| Formula | Space group | System | Functional | Calculated E_gap [eV] |
|---|---|---|---|---|
| ZnAg2SiS2Se2 | Fmm2 | with the lattice vectors of Ag2CdSiS2Se2 | DD-RSH-CAM+SOC | 1.73 |